formula  system  theory  remark  E_HOMO − E_vac of the slab before reaction [eV]  vacuum-aligned LUMO level of the starting slab [eV]  out-of-plane dipole change per cell with the reaction products still adsorbed (relative to the surface before reaction, positive outwards) [e Å]
α-cristobalite SiO2(101) with a surface NH2 density of 4.9 nm⁻²  etch step (*O)2SiF2 + HF(g) → (*O)SiF3 + *OH (HF breaking the Si-O back bond; once the site has reacted with 1 HF), simulation box with 1.63 nm² in-plane area  r2SCAN+rVV10  the surface is metastable, as it has a lower form  -6.10  -0.73  -0.04